Task: estimate the r2SCAN with spin–orbit coupling result for electron transport in SrSbF5 (Pbcm).
Answer: Seebeck coefficient α for a doping density of 1e+18/cm³ at 300 K -477 uV/K, Seebeck coefficient α for a doping density of 1e+19/cm³ at 300 K -285 uV/K, Seebeck coefficient α for a doping density of 1e+20/cm³ at 300 K -137 uV/K and Seebeck coefficient α for a doping density of 1e+21/cm³ at 300 K -52 uV/K